Calculations on the (112) surface plane of tetragonal TaFePt2 in I4/mmm, no. 139 (slab: large) with r2SCAN meta-GGA yield an adsorption energy of CO by r2SCAN of -1.51 eV.